Calculated properties

Formula & Symmetry & Functional & Result \\
\hline
Fe3Ge2 & R-3m & r2SCAN & mean Fe Bader volume 11.3 Å3; mean Ge Bader volume 17.5 Å3 \\
AuAsTe & Ima2 & r2SCAN+rVV10 & mean Au Bader volume 22.7 Å3; mean As Bader volume 23.4 Å3; mean Te Bader volume 30.7 Å3 \\
intermetallic IrAuZn & P4/nmm & r2SCAN & mean Ir Bader volume 16.1 Å3; mean Au Bader volume 18.5 Å3; mean Zn Bader volume 10.8 Å3 \\
intermetallic Mg3Au2Ga & Immm & r2SCAN & mean Mg Bader volume 6.5 Å3; mean Au Bader volume 36.2 Å3; mean Ga Bader volume 22.0 Å3 \\
EuRu4B4 & I41/acd & r2SCAN & mean Eu Bader volume 15.4 Å3; mean Ru Bader volume 14.6 Å3; mean B Bader volume 8.0 Å3 \\
CuNpPO & P4/nmm & r2SCAN & mean Np Bader volume 17.2 Å3; mean Cu Bader volume 11.8 Å3; mean P Bader volume 19.6 Å3; mean O Bader volume 10.7 Å3 \\
RbNa2SbBr6 & R3 & r2SCAN+rVV10 & mean Rb Bader volume 29.1 Å3; mean Na Bader volume 9.6 Å3; mean Sb Bader volume 21.2 Å3; mean Br Bader volume 42.4 Å3 \\
SrYAgTeSe2 & Cmcm & r2SCAN+rVV10 & mean Ag Bader volume 20.7 Å3; mean Sr Bader volume 20.2 Å3; mean Y Bader volume 15.6 Å3; mean Te Bader volume 38.8 Å3; mean Se Bader volume 35.5 Å3 \\
intermetallic SrAgZn3 & Cmcm & r2SCAN & mean Sr Bader volume 19.7 Å3; mean Ag Bader volume 25.6 Å3; mean Zn Bader volume 19.7 Å3 \\
Tl3Cu2CrF9 (thallium copper chromium fluoride) & C2/m & r2SCAN+U & mean Tl Bader volume 25.0 Å3; mean Cu Bader volume 10.6 Å3; mean Cr Bader volume 7.5 Å3; mean F Bader volume 12.8 Å3 \\
intermetallic TiNiPdAu & I-4m2 & r2SCAN & mean Ti Bader volume 9.5 Å3; mean Ni Bader volume 12.6 Å3; mean Pd Bader volume 16.5 Å3; mean Au Bader volume 18.8 Å3 \\
Suzuki-phase MgNa6Br8 & - & r2SCAN+rVV10 & mean Na Bader volume 9.4 Å3; mean Mg Bader volume 6.1 Å3; mean Br Bader volume 41.6 Å3 \\